Computed values

compound & space group & case & theory & work function Φ [eV] \\
\hline
tetragonal Al2FeMn(101) slab & No. 139 & top layer Al, then Fe & r²SCAN & 4.48 \\
tetragonal In3Sr5(101) slab & No. 140 & top layer Sr, then Sr and In & r²SCAN & 2.46 \\
orthorhombic IrMg6(001) slab & No. 63 & top layer half a plane of Mg, then Mg & r²SCAN & 3.23 \\
tetragonal FeScC2(111) slab & No. 129 & top layer C, then ScC & r²SCAN & 3.85 \\